{"compound": "Na₅Sr₄Nb₇O₂₄", "space_group": "R3", "method": "HSE06", "theoretical band gap [eV]": 4.29}
{"compound": "CaPtP", "space_group": "P6̄m2", "method": "r2SCAN", "volume [Å³ per atom]": 19.9}
{"compound": "Na₆OS₂", "space_group": "R3̄", "method": "r2SCAN", "formation energy [eV per atom]": -1.15}
{"compound": "Li₂MgSiTe₄", "space_group": "I4̄2m", "method": "r²SCAN+rVV10", "volume [Å³ per atom]": 29.9}
{"compound": "LiCuF₂", "space_group": "R3̄m", "method": "HSE06", "theoretical least direct gap [eV]": 4.61}
{"compound": "RaAgO2", "space_group": "P4/mmm", "method": "r²SCAN+rVV10", "magnetic moment [μB per atom]": 0.00}
{"compound": "lutetium disilicate", "space_group": "Fd3̄m", "method": "r2SCAN", "density [g/cm³]": 8.00, "energy above competing phases [meV/atom]": 120, "cohesive energy [eV/atom]": 6.81, "observed": "Lu2Si2O7 (thortveitite type, monoclinic, C2/m): density 6.23 g/cm³"}
{"compound": "ZnGeClF₃", "space_group": "Pmn2₁", "method": "r²SCAN+D4", "remark": "without LO-TO splitting", "highest zone-center phonon [cm⁻¹]": 537}
{"compound": "Cs₃InGa₂S₆", "space_group": "C2/c", "method": "r²SCAN+rVV10", "magnetic moment [μB per atom]": 0.00}
{"compound": "Ta₆BeSn₂", "space_group": "P6̄2m", "method": "r2SCAN", "density [g/cm³]": 13.71, "energy above competing phases [meV/atom]": 13, "cohesive energy [eV/atom]": 6.50, "states at Fermi level [per eV per atom]": 0.29}
{"compound": "Na₂CdZnF₆", "space_group": "R3", "method": "LDA", "volume [Å³ per atom]": 12.4}
{"compound": "BaIn", "space_group": "Pm3̄m", "system": "wavelength: 633, thickness: 10", "method": "PBE", "least plasma energy over polarisations [eV]": 4.23, "reflectance at 633 nm [%]": 73, "plasmonic quality −ε1/ε2 at 633 nm": 1.12, "lightness L*": 87, "redness a*": -4, "yellowness b*": 14}